{"compound": "clean Si(001)-2×1", "system": "band of the Ge-Si stretch of SiH bonded to two Cl and Ge (mixed with the skeletal bend at SiH bonded to two Cl and Ge; one mode per cell) at the reacting site after the step SiH2Cl2(g) → SiHCl2* + H* (at neighbouring atoms of two dimers in one row (bare Ge and bare Ge)), 2.4 nm² cell", "method": "PBEsol", "remark": "the product may have lower forms", "vibrational frequency in the harmonic approximation [cm^-1]": 341}
{"compound": "α-quartz silicon(IV) oxide", "space_group": "P3221, no. 154", "system": "C_Si–S_O center, charge +1, C1 symmetry, local vibrational mode: the 2nd highest of 2", "method": "r²SCAN", "remark": "its lab check passed, but had no case like this", "vibrational frequency in the harmonic approximation [cm^-1]": 1483, "harmonic vibrational wavenumber after ¹²C → ¹³C isotopic substitution of the defect's C [cm^-1]": 1444}
{"compound": "(0001) surface of β-Si3N4 bearing 6.0 NH2 and 6.0 NH per square nanometer", "system": "band of the symmetric C-H stretch of CH3 bonded to Si (3 modes per cell) at the reacting site after the step N-H* + SiMe3Cl → N-SiMe3* + HCl, 1.5 nm² supercell", "method": "r²SCAN+rVV10", "remark": "such values missed their lab check in r2SCAN+rVV10; the product may have lower forms", "intensity-weighted mean harmonic frequency [cm^-1]": 3004, "band position with Morse anharmonic correction [cm^-1]": 2876, "vibrational wavenumber in the harmonic approximation with hydrogen exchanged for deuterium [cm^-1]": 2158}